a-HfO2 with a surface OH coverage of 6.7 per nm², reaction [C3H4F3S]* + Hf(NMe2)4 → NMe2* + [C3H4F3S]Hf(NMe2)3 (Hf(NMe2)4 = tetrakis(dimethylamido)hafnium) at a full inhibitor layer of CF3C2H4SH (bound by CF3C2H4SH + OH* → C3H4SF3* + H2O; 3.3 per nm²), 1.19 nm² supercell; ωB97M-V//r2SCAN+rVV10 (remark: not checked against measurements; from a constrained structure, not a true saddle; one patch of a glass that a learned potential made); transition-state energy (relative to the separated reactants) 0.45 eV; activation barrier (from the adsorbed state) 1.34 eV